Calculated properties

crystal  case  method  remark  result
unsupported 12-cation-layer HfO$_2$ (100) slab cleaved from the monoclinic P21/c phase  nothing adsorbed on either face  r2SCAN+rVV10  not checked against measurements  average bond length of 2-fold coordinated surface O 1.97 Å; average Bader charge on surface O atoms bonded to 2 cations -1.22 e; average bond length of 4-fold coordinated surface O 2.23 Å; average Bader charge on surface O atoms bonded to 4 cations -1.38 e
unsupported 8-cation-layer (110) slab cleaved from ferroelectric o-Hf$_{0.5}$Zr$_{0.5}$O$_2$ (Pca21)  P ∥ c, alternating Hf/Zr planes, unpassivated  r2SCAN+rVV10  not checked against measurements  average bond length of 2-fold coordinated surface O 2.00 Å; average Bader charge on surface O atoms bonded to 2 cations -1.26 e; average bond length of 3-fold coordinated surface O 2.11 Å; average Bader charge on surface O atoms bonded to 3 cations -1.31 e
free-standing θ-Al$_2$O$_3$(001) slab (C2/m) with 5 cation layers  indices in the a, b, c = 11.8, 2.9, 5.6 Å setting, adsorbate-free  r2SCAN+rVV10  not checked against measurements  mean cation–O bond length for 2-coordinate O on the lower-vacuum-level side 1.73 Å; Bader charge averaged over O sites bound to 2 cations on the face of lower vacuum level -1.61 e; mean cation–O bond length for 3-coordinate O on the lower-vacuum-level side 1.86 Å; Bader charge averaged over O sites bound to 3 cations on the face of lower vacuum level -1.67 e
unsupported 5-cation-layer (110) slab cleaved from ferroelectric o-ZrO$_2$ (Pca21)  polar axis along c, clean surfaces  r2SCAN+rVV10  not checked against measurements  mean cation–O bond length for 2-coordinate O on the lower-vacuum-level side 2.02 Å; Bader charge averaged over O sites bound to 2 cations on the face of lower vacuum level -1.26 e; mean cation–O bond length for 3-coordinate O on the lower-vacuum-level side 2.12 Å; Bader charge averaged over O sites bound to 3 cations on the face of lower vacuum level -1.32 e
free-standing rutile (P42/mnm) TiO$_2$(001) slab with 10 cation layers  (2×2) surface cell of 84 Å², 2 H$_2$O adsorbed per side  r2SCAN+rVV10  not checked against measurements  average bond length of 2-fold coordinated surface O 1.83 Å; average Bader charge on surface O atoms bonded to 2 cations -1.10 e; average metal–OH bond length of surface μ_1-OH 1.83 Å; mean Bader charge of surface μ_1-OH -0.57 e